Computed values

| crystal | system | method | remark | result |
|---|---|---|---|---|
| Si(110), with one H on each top Si atom | reaction Si-H* + MoO2Cl2 → Si-MoO2Cl* + HCl, 1.25 nm² cell | r²SCAN+rVV10 | this method missed its lab check on barriers; a higher saddle may lie on the way; a spin crossing wasn't calculated; from a constrained structure, not a true saddle | Ea from the adsorbed state 0.88 eV; TS energy relative to separated reactants 0.53 eV |
| α-cristobalite SiO2(101) with 4.9 Si-CH3 per nm² | etch step (*O)3Si(CH3) + HCl(g) → (*O)3SiCl + CH4(g) (HCl replacing CH3), 1.63 nm² supercell | HSE06-D3(BJ)//r²SCAN+rVV10 with a CCSD(T) cluster correction | r2SCAN+rVV10 missed its lab check on barriers | energy barrier from the adsorbed reactants to the transition state 2.22 eV; barrier height relative to the separated reactants 1.93 eV; backward activation energy Ea,b (adsorbed products as reference) 3.10 eV; overall activation barrier including desorption (largest uphill energy difference from any state to a later one) 2.22 eV |